Simulation summary

1. NiSbO(PO4) [P212121]: r2SCAN+U+rVV10 maximum on-site magnetic moment 1.70 Bohr magnetons, magnetic polarization J 0.00 T, energetic preference for ferromagnetism over the lowest-lying alternative ordering -3 meV per magnetic atom
2. K4Cr4Te7Se [No. 156]: r2SCAN+rVV10 (remark: the magnetic order is undecided) maximum on-site magnetic moment 3.18 Bohr magnetons, magnetic polarization J 0.00 T, energetic preference for ferromagnetism over the lowest-lying alternative ordering 0.0 meV per magnetic atom
3. LaFe3O6 [No. 33]: r2SCAN+U+rVV10 maximum on-site magnetic moment 3.93 Bohr magnetons, magnetic polarization J 0.00 T, energetic preference for ferromagnetism over the lowest-lying alternative ordering -158.1 meV per magnetic atom
4. Mg2VO3 [Cm]: r2SCAN+U maximum on-site magnetic moment 2.21 Bohr magnetons, magnetic polarization J 0.00 T, energetic preference for ferromagnetism over the lowest-lying alternative ordering -193 meV per magnetic atom
5. Mg2Mn2C3 [No. 12]: r²SCAN maximum on-site magnetic moment 0.97 Bohr magnetons, magnetic polarization J 0.00 T, unsigned degree of spin polarisation at E_F 0.00 %, energetic preference for ferromagnetism over the lowest-lying alternative ordering -28 meV per magnetic atom
6. Na3HfWO5 [C2/m]: r2SCAN+U maximum on-site magnetic moment 1.45 Bohr magnetons, magnetic polarization J 0.00 T, energetic preference for ferromagnetism over the lowest-lying alternative ordering -137 meV per magnetic atom
7. Ba2Mn2Ni5ZnGe2As2 [I4/mmm]: r²SCAN maximum on-site magnetic moment 3.89 Bohr magnetons, magnetic polarization J 0.00 T, unsigned degree of spin polarisation at E_F 0.00 %, energetic preference for ferromagnetism over the lowest-lying alternative ordering -409 meV per magnetic atom
8. CoPd2O2 [No. 164]: r²SCAN maximum on-site magnetic moment 0.54 Bohr magnetons, magnetic polarization J 0.30 T, unsigned degree of spin polarisation at E_F 11 %, energetic preference for ferromagnetism over the lowest-lying alternative ordering 36.1 meV per magnetic atom